AgCrP₂Se₆ (space group C2) | r2SCAN+rVV10 | rms displacement along one axis at 0 K (Ag): 0.058 Å | rms displacement along one axis at 0 K (Cr): 0.044 Å | rms displacement along one axis at 0 K (P): 0.047 Å | rms displacement along one axis at 0 K (Se): 0.045 Å
Cu₂HgSnTe₂S₂ (space group C2) | r2SCAN+rVV10 | rms displacement along one axis at 0 K (Cu): 0.054 Å | rms displacement along one axis at 0 K (Hg): 0.044 Å | rms displacement along one axis at 0 K (Sn): 0.040 Å | rms displacement along one axis at 0 K (Te): 0.040 Å | rms displacement along one axis at 0 K (S): 0.052 Å
Bi2MnSnO6 (space group R3) | r2SCAN+U | rms displacement along one axis at 0 K (Bi): 0.033 Å | rms displacement along one axis at 0 K (Mn): 0.044 Å | rms displacement along one axis at 0 K (Sn): 0.032 Å | rms displacement along one axis at 0 K (O): 0.059 Å
LaNiTeO₆ (space group C2) | r2SCAN+U | rms displacement along one axis at 0 K (La): 0.035 Å | rms displacement along one axis at 0 K (Ni): 0.036 Å | rms displacement along one axis at 0 K (Te): 0.029 Å | rms displacement along one axis at 0 K (O): 0.057 Å